When the (100) surface of Ti3Ta (Imm2) (8.4 Å film) is calculated with DFT (PBEsol), the surface energy is 2.20 J/m2.
When a (1 0 1) slab of tetragonal Fe2 Ge2 Th1 (I4/mmm, No. 139) (7.5 Å film) is calculated with DFT (PBEsol), the surface energy is 1.99 J/m2.
We ran EAM (force field) on a (1 1 0) slab of monoclinic Mo10 Ta1 (C2/m, No. 12) (4.1 Å film) and found that its surface energy is 2.60 J/m2.
When a (0 0 1) slab of monoclinic Cr2 Sc1 Te4 (C2/m, No. 12) (12.2 Å film) is calculated with DFT (PBEsol), the surface energy is 0.93 J/m2.
When a (1 0 0) slab of tetragonal Ba1 Pd2 Sb2 (P4/nmm, No. 129) (7.1 Å film) is calculated with r2SCAN meta-GGA, the surface energy is 0.72 J/m2.
When a (0 0 1) slab of orthorhombic Ca1 Cu2 In1 (Pmma, No. 51) (7.2 Å film) is calculated with PET-OMat-S (machine-learned potential), the surface energy is 0.58 J/m2.
We ran PET-OMat-S (machine-learned potential) on a (1 1 0) slab of tetragonal Al1 Cr4 (I4/m, No. 87) (18.1 Å film) and found that its surface energy is 3.28 J/m2.
We ran r2SCAN meta-GGA on the (100) surface of Cs3PtO4 (I4/mmm) (6.7 Å film) and found that its surface energy is 0.39 J/m2.
We ran r2SCAN meta-GGA on a (0 1 0) slab of monoclinic Pb4 S5 Sn1 (C2/m, No. 12) (6.2 Å film) and found that its surface energy is 0.56 J/m2.
When a (0 1 0) slab of orthorhombic Ge2 Pd1 Pt3 (Pmc2_1, No. 26) (15.2 Å film) is calculated with r2SCAN+SOC (remark: doubtful: it includes the strain energy of another functional's geometry), the surface energy is 1.22 J/m2.
When a (10-10) slab of hexagonal Ga3 Hf3 Ni1 Rh2 (P-62m, No. 189) (18.4 Å film) is calculated with PET-OMat-S (machine-learned potential), the surface energy is 1.81 J/m2.
We ran N12 on the (110) surface of Ru4CoAl5 (P4/mmm) (8.3 Å film) and found that its surface energy is 2.55 J/m2.
When the (110) surface of Zr8N2O3 (C2/m) (11.0 Å film) is calculated with r2SCAN meta-GGA, the surface energy is 2.06 J/m2.
When a (1 0 0) slab of tetragonal Mn1 Pt2 Ta1 (I4/mmm, No. 139) (7.7 Å film) is calculated with DFT (PBEsol), the surface energy is 2.71 J/m2.
We ran DFT-LDA on a (1 0 0) slab of tetragonal Cu1 Sn4 (P4/nbm, No. 125) (6.3 Å film) and found that its surface energy is 0.45 J/m2.
We ran DFT-LDA on a (11-20) slab of hexagonal Cu1 Mg1 P1 (P6_3mc, No. 186) (5.9 Å film) (remark: doubtful: it includes the strain energy of another functional's geometry) and found that its surface energy is 1.07 J/m2.